formula & symmetry & case & measured & functional & remark & result \\
\hline
Be2BiI (11-20) surface & P3m1 & slab thickness = 10.3 Å & - & DFT-r2SCAN & doubtful: it includes the strain energy of another functional's geometry & surface energy 0.01 J/m2 \\
hcp Co & P63/mmc & (0001) surface, 18.1 Å film & Co (β (HCP), P63/mmc): mean surface energy = 2.1 J/m² & DFT-r2SCAN & - & surface energy 2.24 J/m2 \\
Ba2SnO4 & Pbam & In-on-Sn substitution, sublattice concentration 1/4 & - & B3LYP & - & calculated gap between filled and empty levels 0.000 eV \\
SiC & I-4m2 & Sb-on-Si substitution, (001)-oriented, in-plane biaxial strain of +0.5%, 1 of 16 sites doped & undoped SiC (hexagonal, c = 1.5117 nm, P63mc): band gap = 2.86 eV (300 K) & DFT-PBE & - & calculated widest gap near the Fermi level 1.307 eV; calculated gap between filled and empty levels 0.000 eV \\
TlGaSeS & Fmmm & - & - & DFT-PBEsol & doubtful & mean distance from S to its 2 nearest neighbours 2.307 Å \\
PdNiGe2 (110) surface & Pmm2 & slab thickness = 4.8 Å & - & DFT-r2SCAN & - & calculated band gap 0.00 eV \\
Sc2InGaO6 & R3 & neutral Sc vacancy (site 1 of 2), relative to the pure elements, supercell of 40 atoms & - & DFT-PBEsol & - & formation energy 13.49 eV \\
Nb2C & - & (10-10) film, about 8 Å thick, with Ta for the outermost Nb & - & WC & - & density of states within about 0.2 eV of the Fermi level 0.933 states/eV per atom \\